Simulation summary

compound	case	functional	result
reactant-complex minimum on the gas-phase potential energy surface for the silylation CuCl + Si$_{2}$Cl$_{6}$ → Cu(SiCl$_{3}$) + SiCl$_{4}$	singlet	ωB97X-D3(BJ)	length of the Cu–Cl bond that is cleaved in the reaction 2.10 Å; Mayer bond order (MBO) of the Cu–Cl bond cleaved during the reaction 0.96; Si···Si separation for the bond broken by the reaction 2.31 Å; Mayer index for the Si–Si bond that undergoes scission 0.89; separation of the copper and silicon atoms between which the reaction forms a bond 3.05 Å; MBO of the Cu–Si bond that forms in the reaction 0.06
gaseous CuCl(CO)⁻	doublet, anion of: carbonylchlorocopper	ωB97X-D3(BJ)	copper–chlorine distance 2.164 Å; copper–carbon distance 1.861 Å; angle subtended at Cu by C and Cl 171 degrees
gaseous CuCl(C2Me2)	C2Me2: 2-butyne	PBE0-D3(BJ)	central-atom-to-ligand Cu-Cl distance 2.073 Å; central-atom-to-ligand Cu-C distance 1.987 Å; IAO net atomic charge on the central copper atom 0.71 e; atoms-in-molecules (AIM) charge of the central Cu atom 0.56 e
gas-phase formation of Cu(SiH$_{3}$) and HCl from CuCl and SiH$_{4}$ by silylation	-	ωB97X-D3(BJ)	reacting Cu-Cl bond length in reactant 1 2.08 Å; Mayer bond order in reactant 1 of the Cu–Cl bond involved in the reaction 0.94; Hirshfeld stockholder charge of the first reactant's copper atom 0.42 e; H–Si interatomic distance for the bond undergoing reaction in the second reactant 1.48 Å; Mayer bond order of the second reactant's reacting hydrogen–silicon bond 0.96
initial complex formed between CuCl and CH$_{3}$OH in the gas phase before protolytic cleavage to Cu(CH$_{3}$O) and HCl	singlet	ωB97X-D3(BJ)	length of the Cu–Cl bond that is cleaved in the reaction 2.08 Å; Mayer bond order (MBO) of the Cu–Cl bond cleaved during the reaction 0.96; length of the H–O bond that is cleaved in the reaction 0.96 Å; Mayer bond order (MBO) of the H–O bond cleaved during the reaction 0.95; separation of the copper and oxygen atoms between which the reaction forms a bond 1.96 Å; MBO of the Cu–O bond that forms in the reaction 0.35